Computed values

[r2SCAN] Li63Al8N8 in P3m1, wavelength: 800, thickness: 10: least plasma energy over polarisations = 0.00 eV, ratio of the second-greatest to the greatest of the three principal plasma energies = 1, reflectance at 800 nm = 97 %, plasmonic quality −ε1/ε2 at 800 nm = 15.48, lightness L* = 99, redness a* = -2
[r2SCAN] rutile NbO2 in P4_2/mnm: least plasma energy over polarisations = 3.10 eV, ratio of the second-greatest to the greatest of the three principal plasma energies = 0.47, share of sunlight that a flat surface absorbs = 56 %, transmittance of daylight through a film 20 nm thick = 79 %
[r2SCAN] NiAlSi in P4/nmm: least plasma energy over polarisations = 6.03 eV, ratio of the second-greatest to the greatest of the three principal plasma energies = 1, share of sunlight that a flat surface absorbs = 35 %, transmittance of daylight through a film 10 nm thick = 53 %, plasmonic quality −ε1/ε2 at 800 nm = 2.50, reflectance at 800 nm = 83 %
[r2SCAN+rVV10] LiCu2InS4 in I-4: least plasma energy over polarisations = 2.62 eV, ratio of the second-greatest to the greatest of the three principal plasma energies = 0.78, share of sunlight that a flat surface absorbs = 63 %, transmittance of daylight through a film 200 nm thick = 16 %, plasmonic quality −ε1/ε2 at 555 nm = 0.00, reflectance at 555 nm = 8 %
[r2SCAN] 2H-TaS2 in P6_3/mmc: least plasma energy over polarisations = 1.19 eV, ratio of the second-greatest to the greatest of the three principal plasma energies = 1, share of sunlight that a flat surface absorbs = 70 %, transmittance of daylight through a film 10 nm thick = 73 %, plasmonic quality −ε1/ε2 at 633 nm = 0.00, reflectance at 633 nm = 21 %
[r2SCAN] La4Ir6O19 in I23, wavelength: 633, thickness: 10: least plasma energy over polarisations = 0.24 eV, ratio of the second-greatest to the greatest of the three principal plasma energies = 0.37, plasmonic quality −ε1/ε2 at 633 nm = 0.00, mean ε2 of the transitions between bands from 800 to 2500 nm = 7.8
[PBEsol] MgCuSn in F-43m, wavelength: 633, thickness: 10: least plasma energy over polarisations = 7.06 eV, ratio of the second-greatest to the greatest of the three principal plasma energies = 1, width of the clear window above the lowest plasmon = 0.00 eV, reflectance at 633 nm = 20 %, plasmonic quality −ε1/ε2 at 633 nm = 0.00, lightness L* = 68
[r2SCAN] Na3Mo4O12 in Im-3: least plasma energy over polarisations = 4.84 eV, ratio of the second-greatest to the greatest of the three principal plasma energies = 1, share of sunlight that a flat surface absorbs = 41 %, transmittance of daylight through a film 10 nm thick = 97 %, plasmonic quality −ε1/ε2 at 633 nm = 1.20, reflectance at 633 nm = 51 %